{"compound": "LuAuGe", "space_group": "P63mc", "system": "r²SCAN geometry", "method": "r2SCAN + spin-orbit coupling", "Sharvin conductance per unit area through the (0001) plane [×10¹⁵ S/m²]": 0.0417, "Sharvin conductance per unit area through the (10-10) plane [×10¹⁵ S/m²]": 0.0602, "Sharvin conductance per unit area through the (11-20) plane [×10¹⁵ S/m²]": 0.0620, "Sharvin conductance per unit area through the (10-11) plane [×10¹⁵ S/m²]": 0.0576}
{"compound": "SrCu2As2", "space_group": "I4/mmm", "system": "r²SCAN geometry", "method": "DFT-r2SCAN", "Sharvin conductance per unit area through the (001) plane [×10¹⁵ S/m²]": 0.339, "Sharvin conductance per unit area through the (100) plane [×10¹⁵ S/m²]": 0.412, "Sharvin conductance per unit area through the (110) plane [×10¹⁵ S/m²]": 0.412, "Sharvin conductance per unit area through the (101) plane [×10¹⁵ S/m²]": 0.399, "Sharvin conductance per unit area through the (111) plane [×10¹⁵ S/m²]": 0.409}
{"compound": "NaIrO3", "space_group": "Cmcm", "system": "after r2SCAN structural relaxation, unit cell with a < c < b", "method": "DFT-r2SCAN", "Sharvin conductance per unit area through the (111) plane [×10¹⁵ S/m²]": 0.652}
{"compound": "Lu7Te", "space_group": "Cmcm", "system": "r²SCAN geometry, a < b < c setting", "method": "LAK", "remark": "a lower, magnetic state may exist", "Sharvin conductance per unit area through the (111) plane [×10¹⁵ S/m²]": 0.444}